Simulation summary

RPBE-D3//r²SCAN+rVV10 predicts that Sn(NMe2)4 adsorbed on α-cristobalite SiO2(101) with 4.9 Si-CH3 per nm² (molecular adsorption, coverage 0.61 nm⁻²) (remark: not checked against measurements; at best metastable, as a reacted form is lower in r2SCAN+rVV10) has a binding energy to the surface (negative if bound) of -0.58 eV.
ωB97M-V//r²SCAN+rVV10 gives EtOH adsorbed on Si(111), with one Cl on each top Si atom (coverage 0.87 per nm², intact) (remark: not checked against measurements) a binding energy to the surface (negative if bound) of -0.25 eV.
optB88-vdW//rev-vdW-DF2 gives NO adsorbed on Ir(111) precovered with 9.7 O per nm² (1.03 nm² cell) (remark: the same calculation in rev-vdW-DF2 missed its lab check on clean surfaces; the layer rearranges into a higher form than its reference, and a lower one may exist; the search may have missed a lower arrangement of the layer) a ΔE_ads (negative for stable adsorption) of -1.40 eV and an E_ads − E_ads(clean surface), positive if weaker of 0.75 eV.
RPBE-D3//r²SCAN+rVV10 gives NMe3 adsorbed on hydroxylated α-Al2O3(0001), with 15.3 bridging OH per nm² (molecular adsorption, coverage 0.73 nm⁻²) (remark: not checked against measurements) a binding energy to the surface (negative if bound) of -0.66 eV.
RPBE-D3//r²SCAN+rVV10 gives MeOH adsorbed on aminated monoclinic HfO2(001), with 3.8 bridging NH2 and 3.8 bridging OH per nm² (molecular adsorption, coverage 0.95 nm⁻²) (remark: not checked against measurements; the surface is metastable, as it has a lower form) a binding energy to the surface (negative if bound) of -0.75 eV.
RPBE//rev-vdW-DF2 gives Mo(110) with adsorbed CH3CHCHC(CH3)O (remark: the same calculation in rev-vdW-DF2 missed its lab check) a ΔE_ads (negative for stable adsorption) of -1.27 eV and a formation energy referenced to gas-phase CH4, H2O and H2 of 4.69 eV.
ωB97M-V//r²SCAN+rVV10 predicts that CF3COOH on hydroxylated anatase TiO2(001) with 4.7 terminal OH per nm² (molecular adsorption, coverage 0.78 nm⁻²) (remark: not checked against measurements; the real surface's reconstruction is left out) has a binding energy to the surface (negative if bound) of -0.86 eV.
CCSD(T)-corrected RPA+rSE//r²SCAN+rVV10 gives HfCl4 on β-Si3N4(0001) with surface coverages of 6.0 NH2/nm² and 6.0 NH/nm² (molecular adsorption, coverage 0.67 nm⁻²) (remark: not checked against measurements) a binding energy to the surface (negative if bound) of -1.33 eV.
optB88-vdW//rev-vdW-DF2 gives RuCp2 adsorbed on Ru(0001) precovered with 7.5 NH per nm² (surface cell area 1.59 nm²) (remark: the same calculation in rev-vdW-DF2 missed its lab check on clean surfaces) a ΔE_ads (negative for stable adsorption) of -0.98 eV.